| Formula | Symmetry | Method | Remark | Magnetic moment per atom [μB per atom] |
|---|---|---|---|---|
| Fe<sub>5</sub>Co<sub>6</sub>Al | Immm | r2SCAN | - | 2.07 |
| Hf2NbIn | Fm-3m | r2SCAN | - | 0.00 |
| MgMo<sub>2</sub>O<sub>6</sub> | P2<sub>1</sub>/c | HSE06 | - | 0.00 |
| Sc2MgRh5B2 | P4/mbm | r2SCAN | - | 0.00 |
| Al<sub>2</sub>Te<sub>2</sub>Se | Cc | r2SCAN+rVV10 | - | 0.00 |
| ErSiO | R-3m | HSE06 | 4f moments left out | 0.00 |
| Y<sub>4</sub>Pd<sub>3</sub>Ga<sub>16</sub> | P4/mmm | PBEsol | - | 0.00 |
| kravtsovite (PdAg<sub>2</sub>S) | - | r2SCAN | - | 0.00 |